Calculations on P_Se adjacent to V_Se in the same Se plane, free-standing 2H-WSe2 single layer with rev-vdW-DF2 (remark: not checked against measurements) yield a formation energy when neutral (from black P and solid Se) of 3.95 eV.